Simulation summary

amorphous In-Ga mixed oxide with a molar In-to-Ga ratio of 1:5, O atom (bonded to 3 Ga; 3.00 Å from the defect) at an O vacancy holding two H (charge 0; as two H on metals; the missing O was bonded to 1 In and 2 Ga; nearest metals Ga at 2.0 Å, In at 2.0 Å, Ga at 2.4 Å, Ga at 3.0 Å and Ga at 3.2 Å) by HSE06 on r2SCAN geometries (remark: such values missed their lab check; a learned potential made the glass) → quadrupole coupling C_Q of ¹⁷O 5.59 MHz
amorphous InGaZnO4 (cooled at 270 K/ps), O atom (bonded to 2 In and 1 Ga; 2.72 Å from the defect) at an O vacancy with one H 4.6 Å away (charge +1; as H on metal; the missing O was bonded to 1 In and 3 Zn; the metals nearest to the vacant site are Zn at 1.9 Å, Zn at 2.3 Å, In at 2.6 Å, Zn at 2.9 Å and Ga at 3.2 Å) by HSE06 on r2SCAN geometries (remark: such values missed their lab check; a learned potential made the glass; includes a lasting rearrangement of the glass) → quadrupole coupling C_Q of ¹⁷O 5.61 MHz
amorphous In-Ga-Zn oxide (In:Ga:Zn = 3:1:1), O atom (bonded to 4 In; 2.90 Å from the defect) at interstitial H (charge -1; as H on metal; nearest metals In at 1.8 Å, In at 2.3 Å, In at 2.7 Å, In at 3.0 Å and Ga at 3.2 Å) by HSE06 on r2SCAN geometries (remark: such values missed their lab check; a learned potential made the glass; usually not the lowest form at this charge) → quadrupole coupling C_Q of ¹⁷O 2.95 MHz
amorphous Ga-Zn oxide (Ga:Zn = 5:1), O atom (bonded to 2 Ga and 1 Zn at 1.88 to 2.01 Å), defect-free, quenched sample 3 by HSE06 on r2SCAN geometries (remark: such values missed their lab check; a learned potential made the glass; the sign means little, as η is near 1) → quadrupole coupling C_Q of ¹⁷O -3.27 MHz
amorphous Ga-Zn mixed oxide with a molar Ga-to-Zn ratio of 1:1, O atom (bonded to 2 Ga and 1 Zn; 2.75 Å from the defect) at an O vacancy holding two H (charge 0; as two H on metals; the missing O was bonded to 2 Ga and 1 Zn; nearest metals Ga at 1.8 Å, Ga at 2.1 Å, Zn at 2.1 Å, Ga at 3.5 Å and Zn at 3.7 Å) by HSE06 on r2SCAN geometries (remark: such values missed their lab check; a learned potential made the glass) → quadrupole coupling C_Q of ¹⁷O 4.54 MHz
amorphous In-Zn mixed oxide with a molar In-to-Zn ratio of 2:1, O atom (bonded to 3 In at 2.13 to 2.17 Å), quenched sample no. 5, free of defects by HSE06 on r2SCAN geometries (remark: such values missed their lab check; a learned potential made the glass) → quadrupole coupling C_Q of ¹⁷O 4.79 MHz
amorphous In-Ga-Zn oxide (In:Ga:Zn = 1:4:1), O atom (bonded to 2 Ga and 1 Zn; 2.85 Å from the defect) at an O vacancy with one H 3.1 Å away (charge -1; as H on metal; the missing O was bonded to 3 Ga; the metals nearest to the vacant site are Ga at 1.6 Å, Ga at 2.3 Å, Ga at 2.6 Å, Ga at 3.0 Å and Zn at 3.2 Å) by DFT-r2SCAN (remark: such values missed their lab check; a learned potential made the glass; it may ionize in a larger cell; metals trap two of the electrons, and in HSE06 such forms are almost never as stable as charge +1; includes a lasting rearrangement of the glass) → quadrupole coupling C_Q of ¹⁷O 5.87 MHz, field-gradient asymmetry η 0.15
amorphous In-Zn mixed oxide with a molar In-to-Zn ratio of 5:1, O atom (bonded to 3 In and 1 Zn; 3.04 Å from the defect) at an O vacancy holding two H (charge +2; as one H on metal and a hydroxyl; the missing O was bonded to 2 In and 1 Zn; nearest metals Zn at 1.9 Å, In at 2.3 Å, In at 2.5 Å, Zn at 2.7 Å and In at 3.4 Å) by LAK on r2SCAN geometries (remark: such values missed their lab check; a learned potential made the glass) → quadrupole coupling C_Q of ¹⁷O 2.68 MHz
amorphous In-Ga mixed oxide with a molar In-to-Ga ratio of 1:2, O atom (bonded to 2 In and 2 Ga; 2.84 Å from the defect) at interstitial H (charge -1; as H on metal; nearest metals In at 1.8 Å, Ga at 1.9 Å, Ga at 2.6 Å, In at 2.7 Å and Ga at 3.2 Å) by HSE06 on r2SCAN geometries (remark: such values missed their lab check; a learned potential made the glass; usually not the lowest form at this charge) → quadrupole coupling C_Q of ¹⁷O 1.97 MHz
amorphous In-Zn mixed oxide with a molar In-to-Zn ratio of 1:2, O atom (bonded to 2 In and 2 Zn at 1.95 to 2.16 Å), quenched sample no. 5, free of defects by HSE06 on r2SCAN geometries (remark: such values missed their lab check; a learned potential made the glass) → quadrupole coupling C_Q of ¹⁷O 2.45 MHz
amorphous Ga-Zn oxide (Ga:Zn = 2:1), O atom (bonded to 3 Ga; 2.98 Å from the defect) at interstitial H (charge -1; as H on metal; nearest metals Ga at 1.6 Å, Ga at 2.0 Å, Ga at 2.5 Å, Ga at 3.1 Å and Zn at 3.4 Å) by HSE06 on r2SCAN geometries (remark: such values missed their lab check; a learned potential made the glass; usually not the lowest form at this charge) → quadrupole coupling C_Q of ¹⁷O 6.16 MHz
amorphous In-Ga mixed oxide with a molar In-to-Ga ratio of 3:1, O atom (bonded to 4 In at 2.09 to 2.33 Å), quenched sample no. 7, free of defects by HSE06 on r2SCAN geometries (remark: such values missed their lab check; a learned potential made the glass) → quadrupole coupling C_Q of ¹⁷O -2.45 MHz
amorphous In-Ga-Zn oxide (In:Ga:Zn = 1:3:6), O atom (bonded to 2 Ga and 1 Zn; 3.77 Å from the defect) at an O vacancy (charge 0; the missing O was bonded to 1 Ga and 3 Zn; nearest metals Zn at 1.4 Å, Ga at 1.6 Å, Zn at 2.4 Å, Zn at 2.6 Å and Zn at 3.3 Å) by DFT-r2SCAN (remark: such values missed their lab check; a learned potential made the glass; includes a lasting rearrangement of the glass) → quadrupole coupling C_Q of ¹⁷O 4.94 MHz, field-gradient asymmetry η 0.09
amorphous In-Ga mixed oxide with a molar In-to-Ga ratio of 2:1, O atom (bonded to 3 In and 1 Ga; 3.78 Å from the defect) at an O vacancy holding one H (charge +1; as H on metal; the missing O was bonded to 2 In and 1 Ga; nearest metals Ga at 1.9 Å, In at 2.3 Å, In at 2.6 Å, In at 3.2 Å and In at 3.4 Å) by DFT-r2SCAN (remark: such values missed their lab check; a learned potential made the glass) → quadrupole coupling C_Q of ¹⁷O -3.47 MHz, field-gradient asymmetry η 0.86